DFT (PBEsol) predicts that Ta2FeCoCu4 (space group Cmmm) has an electronic DOS in a window of about ±0.2 eV centered on the Fermi energy of 0.479 states/eV per atom, an isotropic shear modulus μ (Hill approximation) of 50.57 GPa, a polycrystalline Young's modulus (Hill) of 140.8 GPa, a ν (Hill average) of 0.392, a speed of sound (longitudinal, polycrystalline) of 4.835 km s⁻¹ and a polycrystalline transverse sound velocity of 2.035 km s⁻¹.

DFT (r2SCAN) gives Os2YLaGe2Si4 (space group Amm2) a mass per unit volume of 7.825 g/cm³, an avg. NN distance rNN of 2.515 Å, a length of lattice vector a of 6.033 Å, a lattice constant b of 6.026 Å, a unit-cell parameter c of 10.11 Å and a mean Os-site bond distance (CN = 5) of 2.367 Å.

PET-OMat-S (machine-learned potential) gives AuCaB (space group P-6m2) a lowest ω_opt(Γ) (< 0 if imaginary) of 149.0 cm⁻¹.

DFT (PBEsol) predicts that antifluorite Rb2O (space group Fm-3m) has a lowest ω_opt(Γ) (< 0 if imaginary) of 106.7 cm⁻¹.

DFT (r2SCAN) gives CuCNSe (space group R3m) a heat of formation of 0.2 eV/atom.

DFT (PBEsol) predicts that SnSr6O8 (space group Fm-3m) has a CBM effective mass of 0.38 mₑ.

vdW-DF2 gives InBiTe2 (space group R3m) (remark: doubtful) a mh* (harmonic average over directions) of 0.394 mₑ.

PET-OMAD-S (machine-learned potential) predicts that InK2CsCl6 (space group R-3) has a bulk modulus B of 15 GPa.

PET-OMat-S (machine-learned potential) gives Pd2Nb3 (space group I4/mmm) (+3% biaxial strain in the (001) plane) (remark: without LO-TO splitting) a maximum zone-center phonon frequency (no LO-TO splitting) of 212 cm⁻¹.

HSE06+D3(BJ) predicts that VNO2F6 (space group Cmmm) (at 2 GPa) (remark: without LO-TO splitting) has a maximum zone-center phonon frequency (no LO-TO splitting) of 2533 cm⁻¹.

PET-OMat-S (machine-learned potential) predicts that CuNiLaSi (space group P-6m2) has an isotropic shear modulus μ (Hill approximation) of 36.42 GPa, a polycrystalline Young's modulus (Hill) of 96.79 GPa, an elastic stiffness c11 of 173.6 GPa, an elastic stiffness c12 of 78.19 GPa, an elastic stiffness c13 of 56.45 GPa and an elastic stiffness c33 of 132.1 GPa.

DFT (PBEsol) gives Al2CoSi (space group P6_3/mmc) (remark: doubtful: the cell is unstable against strain in DFT) an elastic stiffness c11 of 165.6 GPa, an elastic stiffness c12 of 192.5 GPa, an elastic stiffness c13 of 79.09 GPa, an elastic stiffness c33 of 257.3 GPa and an elastic stiffness c44 of 70.96 GPa.

hybrid DFT (HSE06) gives Zn5CuY (space group P4/mmm) a heat of formation of -0.2 eV/atom.

DFT (PBEsol) predicts that RhIr2Te3S6 (space group C2/m) has a polycrystalline transverse sound velocity of 1.269 km s⁻¹ and a Debye temperature (elastic) of 156.2 K.

DFT (r2SCAN) gives Ba2SbBr (space group R-3m) a mass per unit volume of 4.627 g/cm³, an avg. NN distance rNN of 3.462 Å, a length of lattice vector a of 5.025 Å, a unit-cell parameter c of 23.45 Å and a mean Ba-site bond distance (CN = 6) of 3.500 Å.

DFT (r2SCAN) predicts that Co5Ta (space group Cmmm) has an electronic DOS in a window of about ±0.4 eV centered on the Fermi energy of 0.726 states/eV per atom, a spin polarization near the Fermi level of -54.93 % and a largest atomic spin magnetic moment of 1.744 Bohr magnetons.

r²SCAN+SOC predicts that Zr3Mg (space group Pmm2) (remark: doubtful: the average over energy may be far from the value at the Fermi level itself, and can even change the other way) has an electronic DOS in a window of about ±0.2 eV centered on the Fermi energy of 1.052 states/eV per atom.

DFT (r2SCAN) predicts that ScAlO3 (space group R3c) (remark: doubtful) has a CBM effective mass of 2.77 mₑ.

Experimentally, S (Fddd) has a band gap of 2.65 eV (298 K). rVV10 predicts that S (space group Cmcm) has a calculated VBM–CBM gap of 0.8 eV.

PBEsol+U gives MgZn5S2Te4 (space group Cm) a CBM effective mass of 0.12 mₑ.

DFT (PBEsol) predicts that NiCN2 (space group P-6m2) (at 4 GPa) has a length of lattice vector a of 2.980 Å, a unit-cell parameter c of 9.119 Å, a mass per unit volume of 4.673 g/cm³, an avg. NN distance rNN of 1.432 Å, a d_min(C–first shell) of 1.240 Å and a distance from carbon to the furthest atom in its first coordination sphere of 1.240 Å.

HSE06+D3(BJ) gives In4TeSeS2 (space group R3m) an elastic stiffness c13 of 17.61 GPa, an elastic stiffness c33 of 43.33 GPa, an elastic stiffness c44 of 13.06 GPa and a ν (Hill average) of 0.273.

DFT (r2SCAN) gives Ag5H4F (space group C2/m) an electronic DOS in a window of about ±0.2 eV centered on the Fermi energy of 0.088 states/eV per atom.

SG4 gives ScFrSe2 (space group P6_3/mmc) a CBM effective mass of 0.50 mₑ.

DFT (PBEsol) predicts that AlY2ScN4 (space group I-4) has a mh* (harmonic average over directions) of 1.405 mₑ, an isotropic shear modulus μ (Hill approximation) of 36.32 GPa, a polycrystalline Young's modulus (Hill) of 100.3 GPa, an elastic stiffness c11 of 174.1 GPa and an elastic stiffness c12 of 126.6 GPa.

DD-RSH-CAM predicts that Ba4SiGeS4Se4 (space group Pm) (+1.5% uniaxial strain along [010]) has a calculated VBM–CBM gap of 3.9 eV.

DFT (r2SCAN) predicts that MgSrBaSb2 (space group Cmc2_1) (remark: without LO-TO splitting) has a maximum zone-center phonon frequency (no LO-TO splitting) of 244 cm⁻¹.

hybrid DFT (HSE06) gives SbInSe2 (space group R3m) (on the lattice of AlInSe2) an electronic DOS in a window of about ±0.2 eV centered on the Fermi energy of 0.186 states/eV per atom and a ⟨vF⟩ of 8.323 10⁵ m/s.

hybrid DFT (HSE06) predicts that ordered Cd0.25Mg0.75S (space group R3m) (at 0.5 GPa) has a calculated VBM–CBM gap of 3.3 eV.

SOGGA predicts that NbW3 (space group P4/mmm) (remark: without LO-TO splitting) has a maximum zone-center phonon frequency (no LO-TO splitting) of 262 cm⁻¹.

PBEsol+SOC gives BaMn2Sb2 (space group I4/mmm) (remark: not the ground state) a magnetic moment per atom of 1.4 μB per atom.

PET-OMat-S (machine-learned potential) predicts that Tl2CuPS2 (space group I-4m2) (remark: metallic, and in good metals electrons carry most of the heat; the lattice part leaves out scattering by electrons, so may be too high) has a lowest ω_opt(Γ) (< 0 if imaginary) of 33.62 cm⁻¹, an average κL at 300 K of 4.518 W/(m·K), a phonon thermal conductivity κph in the plane normal to c at 300 K of 5.273 W/(m·K), a c-axis κ_lat at 300 K of 3.009 W/(m·K) and a directionally averaged lattice thermal conductivity at 300 K without isotope scattering of 4.534 W/(m·K).